At the rigid-ion Morse (force field) level, cubic CoZnCr4O8 (space group #216) shows a bulk modulus B_0 of 188 GPa.

At the PET-OMat-S (machine-learned potential) level, wurtzite AlSb shows a bulk modulus B_0 of 47 GPa. Experiment gives AlSb (phase not stated) a bulk modulus of 59.3 GPa (298 K, cubic, from single-crystal elastic constants).

At the r2SCAN level, trigonal InGaAlAs3 (space group #156) shows a bulk modulus B_0 of 67 GPa.

At the PBE level, fcc Ru shows a bulk modulus B_0 of 307 GPa. As measured, Ru (hcp, P63/mmc) has a bulk modulus of 320.8 GPa.

At the SevenNet-l3i5 (machine-learned potential) level, MnCo2NiAl4 (space group Cmmm) (Cmmm order with 71% unlike pairs) shows a bulk modulus B_0 of 166 GPa.

At the MACE-MPA-0 (machine-learned potential) level, cubic CoZrF6 (space group Fm-3m) shows a bulk modulus B_0 of 82 GPa.

At the PET-OMAD-S (machine-learned potential) level, monoclinic MgAu2SnSe4 (space group #12) shows a bulk modulus B_0 of 53 GPa.

According to r2SCAN, cubic Si7C (space group #215) has a bulk modulus B_0 of 113 GPa.

At the PET-OMat-S (machine-learned potential) level, rhombohedral NbBSi2 (space group #160) (remark: doubtful: it relaxed to a cell whose proportions differ from the given one's by over 8%) shows a bulk modulus B_0 of 140 GPa.

At the PBE level, rock-salt ZrN (space group Fm-3m) shows a bulk modulus B_0 of 250 GPa. Experimentally, it has a bulk modulus of 248 GPa.

At the PBE level, monoclinic ordered Sc0.5In0.5N (space group #5) shows a bulk modulus B_0 of 177 GPa.

According to PET-OMat-S (machine-learned potential), ZrNb5CN5 (space group P3m1) has a bulk modulus B_0 of 297 GPa.

At the PET-OMat-S (machine-learned potential) level, orthorhombic NaInSTe (space group #24) (remark: doubtful: it relaxed to a cell whose proportions differ from the given one's by over 8%) shows a bulk modulus B_0 of 22 GPa.

At the PBE level, wurtzite InP shows a bulk modulus B_0 of 59 GPa. As measured, InP (cubic, F-43m) has a bulk modulus of 71 GPa.

At the PBEsol level, trigonal Ti3AlN4 (space group #156) shows a bulk modulus B_0 of 203 GPa.

At the PET-OMat-S (machine-learned potential) level, cubic Li2GaAlGe2 (space group #216) shows a bulk modulus B_0 of 61 GPa.